First-principles data

r²SCAN predicts that orthorhombic Li2CdSiO4 in Pmn21 (temp. 300 K) has a κph ∥ a of 9.1 W m⁻¹ K⁻¹, a lattice thermal conductivity along [010] of 4.2 W m⁻¹ K⁻¹ and a κL along c of 6.9 W m⁻¹ K⁻¹. r2SCAN+U gives tetragonal MnSnO4 in I-4m2 (temp. 300 K) a κph ∥ a of 16 W m⁻¹ K⁻¹, a lattice thermal conductivity along [010] of 16 W m⁻¹ K⁻¹ and a κL along c of 10 W m⁻¹ K⁻¹. r²SCAN gives orthorhombic RbNa2BO3 in Pmmn (temp. 300 K) a κph ∥ a of 2.9 W m⁻¹ K⁻¹, a lattice thermal conductivity along [010] of 2.4 W m⁻¹ K⁻¹ and a κL along c of 2.4 W m⁻¹ K⁻¹. r2SCAN+rVV10 predicts that triclinic Pd2CrO6 in P-1 (temp. 300 K) has a κph ∥ a of 34 W m⁻¹ K⁻¹, a lattice thermal conductivity along [010] of 12 W m⁻¹ K⁻¹ and a κL along c of 18 W m⁻¹ K⁻¹. r2SCAN+U+rVV10 predicts that hexagonal Rb3W2Cl9 in P63/mmc (temp. 300 K) has a phonon thermal conductivity of 0.42 W m⁻¹ K⁻¹, an isotopically pure lattice thermal conductivity of 0.43 W m⁻¹ K⁻¹, a κ_lat (grain size 100 nm) of 0.39 W m⁻¹ K⁻¹, a lattice thermal diffusivity (D_lat) of 0.29 mm²/s, an isochoric heat capacity Cv of 1.45 MJ/(m³ K) and a heat-capacity-weighted mean anharmonic linewidth relative to frequency (%) of 7.7. r²SCAN gives hexagonal Sc2O2S in P63/mmc (temp. 600 K) a κph ∥ a of 7.8 W m⁻¹ K⁻¹, a lattice thermal conductivity along [010] of 7.8 W m⁻¹ K⁻¹ and a κL along c of 5.5 W m⁻¹ K⁻¹. r2SCAN+rVV10 gives monoclinic Sr2CaMgSe4 in P2/m (temp. 300 K) a κph ∥ a of 3.1 W m⁻¹ K⁻¹, a lattice thermal conductivity along [010] of 2.9 W m⁻¹ K⁻¹ and a κL along c of 2.8 W m⁻¹ K⁻¹. r²SCAN predicts that wurtzite MnSe (temp. 300 K) has a phonon thermal conductivity of 9.3 W m⁻¹ K⁻¹, an isotopically pure lattice thermal conductivity of 9.5 W m⁻¹ K⁻¹, a κ_lat (grain size 100 nm) of 4.7 W m⁻¹ K⁻¹, a lattice thermal diffusivity (D_lat) of 5.9 mm²/s, an isochoric heat capacity Cv of 1.57 MJ/(m³ K) and a heat-capacity-weighted mean anharmonic linewidth relative to frequency (%) of 1.6. r2SCAN+rVV10 gives trigonal Sr3Se2S in P-3m1 (temp. 600 K) a phonon thermal conductivity of 4.0 W m⁻¹ K⁻¹, an isotopically pure lattice thermal conductivity of 4.0 W m⁻¹ K⁻¹, a κ_lat (grain size 100 nm) of 3.1 W m⁻¹ K⁻¹, a lattice thermal diffusivity (D_lat) of 2.8 mm²/s, an isochoric heat capacity Cv of 1.40 MJ/(m³ K) and a heat-capacity-weighted mean anharmonic linewidth relative to frequency (%) of 2.2. r2SCAN+U predicts that FeBO3 in Pnma (at 300 K) has a phonon thermal conductivity of 11 W m⁻¹ K⁻¹, an isotopically pure lattice thermal conductivity of 11 W m⁻¹ K⁻¹, a κ_lat (grain size 100 nm) of 7.5 W m⁻¹ K⁻¹, a lattice thermal diffusivity (D_lat) of 4.0 mm²/s, an isochoric heat capacity Cv of 2.80 MJ/(m³ K) and a heat-capacity-weighted mean anharmonic linewidth relative to frequency (%) of 1.4. r²SCAN gives NdAlO3 in R-3c (at 600 K) a κph ∥ a of 3.9 W m⁻¹ K⁻¹, a lattice thermal conductivity along [010] of 3.9 W m⁻¹ K⁻¹ and a κL along c of 5.5 W m⁻¹ K⁻¹. r2SCAN+rVV10 gives tetragonal K2CaMgSb2 in P-4m2 (temp. 300 K) a κph ∥ a of 2.5 W m⁻¹ K⁻¹, a lattice thermal conductivity along [010] of 2.5 W m⁻¹ K⁻¹ and a κL along c of 1.2 W m⁻¹ K⁻¹.